DFT results

HCOO* → HCO* + O* on Ru(10-11) by r2SCAN+rVV10//rev-vdW-DF2 (remark: the same calculation in rev-vdW-DF2 missed its lab check) -> activation barrier relative to the adsorbed reactant 0.76 eV
CHOH* → COH* + H* on Mo(321) by rev-vdW-DF2 (remark: this method missed its lab check) -> activation barrier relative to the adsorbed reactant 0.34 eV